Simulation summary

With r2SCAN meta-GGA, we obtain for tetragonal lanthanum tin nitride (La₄Sn₂N) in I4/mmm, No. 139 a density of states at the Fermi energy of 0.67 per eV per atom.

Calculations on tetragonal silver fluoride (Ag₃F₄) in I4/mmm, No. 139 with r2SCAN meta-GGA yield a Re(ε) at 633 nm of 0.90 and an imaginary part of the dielectric function at 633 nm of 0.18.

With r2SCAN meta-GGA, we obtain for K2CuH2F8 in P21/c a Nv at 300 K of 5.6e+20 cm^-3, a separation of the two highest valence bands in the VBM spin channel of 0.00 eV and an E_VBM − E_VBM(opposite spin) of 0.45 eV.

With r2SCAN+rVV10, we obtain for C6H18I4N2Pb in P21/c an effective mass of holes in the c direction of 0.46 m0, a hole mass along the b-axis of 0.46 m0 and a mh* (⊥ bc plane) of 32 m0.

Calculations on monoclinic Sc₅TeSe₅ in C2/m, No. 12 with r2SCAN meta-GGA yield a formation energy of -1.8 eV/atom.

Calculations on monoclinic titanium(III) sulfide in C2/m, No. 12 with r2SCAN meta-GGA yield a stiffness matrix element C44 of 62.6 GPa, a stiffness matrix element C55 of 64.0 GPa, a stiffness matrix element C66 of 67.8 GPa, a stiffness matrix element C15 of -16.3 GPa, a stiffness matrix element C25 of 14.4 GPa and a stiffness matrix element C35 of -2.1 GPa.

With r2SCAN meta-GGA, we obtain for tetragonal Y₂Ni₄GeSb₃ in P4̄m2, No. 115 an unscreened free-electron (Drude) plasma energy of 4.01 eV, a minimum unscreened plasma energy over polarizations of 3.10 eV, a position of the lowest plasmon resonance of 16.18 eV, a percentage of solar radiation absorbed by an opaque slab of 45 %, a luminous transmittance of a 10 nm thick film of 27 % and a spectral width of the hyperbolic regime of 0.00 eV.

With r2SCAN meta-GGA, we obtain for orthorhombic calcium aluminum fluoride (Ca₂AlF₇) in Pnma, No. 62 a mean atoms-in-molecules (AIM) basin volume for Ca of 11.7 Å³, a mean atoms-in-molecules (AIM) basin volume for Al of 3.0 Å³ and a mean atoms-in-molecules (AIM) basin volume for F of 14.5 Å³.

With r2SCAN+rVV10, we obtain for monoclinic Tm₂NCl₃ in C2/m, No. 12 a Vzz(N) of 1.75 ×10²¹ V/m², a nitrogen electric field gradient (EFG) asymmetry parameter of 0.38, a N NQCC (absolute value) of 0.867 MHz and a highest nuclear quadrupole resonance frequency of nitrogen of 0.733 MHz.

Calculations on monoclinic lithium neptunium plutonium telluride (Li₃NpPu₂Te₆) in C2/m, No. 12 with r2SCAN+rVV10 shifted to the HSE06 gap yield a refractive index along c* at a wavelength of 589 nm of 2.90, a refractive index at 589 nm for light polarized at 40° to b of 3.40 and a n (λ = 589 nm, E at 40° to a) of 3.55.

As measured, NdP5O14 (P21/c) has a refractive index of 1.62 (single crystal). Calculations on orthorhombic neodymium pentaphosphate with r2SCAN shifted to the HSE06 gap yield a refractive index in the long-wavelength limit of 1.60, a high-frequency dielectric constant of 2.56, a refractive index at 589 nm of 1.61, a long-wavelength birefringence of 0.022, a birefringence at a wavelength of 589 nm of 0.022 and a Vd of 79.

With r2SCAN+U, we obtain for ZnUSbO6 in P-31c a volume per atom of 12 A^3/atom.

With r2SCAN meta-GGA, we obtain for tetragonal ordered NiPtGe₀.₅Si₀.₅ in P4mm, No. 99 a volume per atom of 13 A^3/atom.

Calculations on orthorhombic ordered Mg₀.₇₅Hg₀.₂₅Se in Pmn2₁, No. 31 with r2SCAN+rVV10 yield a hole mass along the a-axis of 1.1 m0, an effective mass of holes in the c direction of 2.0 m0 and a hole mass along the b-axis of 2.2 m0.

In the lab, CrCl2 (Pnnm) shows an ordered moment of 3.68 μB (for Cr, 4.2 K). Calculations on CrCl2 in P21/c with HSE06 hybrid DFT yield a largest unsigned sphere-projected magnetic moment among chromium sites of 3.45 μB.

Calculations on rhombohedral manganese chromium hafnium sulfide (MnCr₂HfS₆) in R3, No. 146 with r2SCAN meta-GGA yield a bulk modulus B0 of 88 GPa.

Calculations on monoclinic thallium hafnium selenide (Tl₂HfSe₃) in P2₁/m, No. 11 with r2SCAN+rVV10 yield a G of 18.1 GPa, a Young's modulus of 46.4 GPa, a Poisson coefficient of 0.28, a mass per unit volume of 8.22 g/cm³, a bulk modulus −V(∂P/∂V) of 34.6 GPa and a Ranganathan–Ostoja-Starzewski anisotropy index of 1.8.

Calculations on orthorhombic Mg-Zr-Cu compound MgZrCu₃ in Cmcm, No. 63 with r2SCAN meta-GGA yield a volume per atom of 15 A^3/atom.

Calculations on triclinic Ac₂CrTeO₈ in P1̄, No. 2 with r2SCAN meta-GGA yield an electron occupation of the 5s subshell per tellurium atom of 0.7, a VBM-referenced center of mass of the occupied Te 5s partial DOS of -10.11 eV, an electron occupation of the 5p subshell per tellurium atom of 1.2, a VBM-referenced center of mass of the occupied Te 5p partial DOS of -6.30 eV, an electron occupation of the 2p subshell per oxygen atom of 4.8 and a VBM-referenced center of mass of the occupied O 2p partial DOS of -3.07 eV.

Calculations on tetragonal strontium indium bismuth nitride (Sr₂InBiN) in P4/mmm, No. 123 with r2SCAN+rVV10 yield an avg. Bader charge (Sr) of 1.40 e, an avg. Bader charge (In) of 0.45 e, an avg. Bader charge (Bi) of -1.59 e and an avg. Bader charge (N) of -1.65 e.

Calculations on TlAg2F6 in P21/c with r2SCAN meta-GGA yield a density of states at the Fermi energy of 0.23 per eV per atom.

With r2SCAN+U+rVV10, we obtain for monoclinic vanadium tetrafluoride in P2₁/c, No. 14 an electron band mass of 19.00 m0.

With r2SCAN meta-GGA, we obtain for Ni3Pt2Al4 in C2/m a volume per atom of 13 A^3/atom.

Calculations on tetragonal Ni₅B₂P in I4/mcm, No. 140 with r2SCAN meta-GGA yield an interband ε2 at 0.5 eV of 48, an interband ε2 at 0.75 eV of 43, an interband ε2 at 1 eV of 34, an interband ε2 at 1.25 eV of 29, an interband ε2 at 1.5 eV of 25 and an interband ε2 at 2 eV of 15.

Calculations on monoclinic cesium sodium zinc bromide (CsNaZnBr₄) in P2₁/m, No. 11 with r2SCAN+rVV10 yield a formation energy of -1.6 eV/atom.

Calculations on trigonal silver cobalt ruthenium fluoride (AgCoRuF₆) in P3̄1c, No. 163 with r2SCAN+U yield an electron occupation of the 2p subshell per fluorine atom of 5.6 and a VBM-referenced center of mass of the occupied F 2p partial DOS of -5.59 eV.

With r2SCAN+rVV10, we obtain for orthorhombic (HBr)₂(HI) in Cmc2₁, No. 36 a NN H–Br separation of 1.44 Å and a NN H–I separation of 1.66 Å.

With r2SCAN+rVV10 shifted to the HSE06 gap, we obtain for monoclinic ordered K₀.₅Li₀.₅ZnBr₃ in C2/c, No. 15 a b-axis refractive index at 589 nm of 1.78, a RI at 589 nm (almost normal to the bc plane) of 1.79 and a principal refractive index at 589 nm (axis inclined 7° to c) of 1.80.

With r2SCAN meta-GGA, we obtain for ScMn4Al8 in I4/mmm (remark: With all its spins parallel, the crystal lies 22 meV per spin above this order in r2SCAN, which is far less than in the model. So its spins don't follow the model, and none of these values can be relied on) a site-averaged Mn spin moment (incl. induced contributions) of 2.34 μB.

With r2SCAN meta-GGA, we obtain for orthorhombic yttrium tungsten boride (Y₃WB₇) in Cmcm, No. 63 a Vzz(W) of 22.4 ×10²¹ V/m² and a tungsten electric field gradient (EFG) asymmetry parameter of 0.13.

Calculations on tetragonal NaTi₂SbO₆ in P4mm, No. 99 with r2SCAN meta-GGA yield a NN Ti–O separation of 1.70 Å, a NN Sb–O separation of 2.13 Å and a NN Na–O separation of 2.45 Å.

With r2SCAN+rVV10, we obtain for orthorhombic Cs₃Cd₂Cl₄F₃ in Imm2, No. 44 an avg. Bader charge (Cs) of 0.87 e, an avg. Bader charge (Cd) of 1.38 e, an avg. Bader charge (Cl) of -0.74 e and an avg. Bader charge (F) of -0.80 e.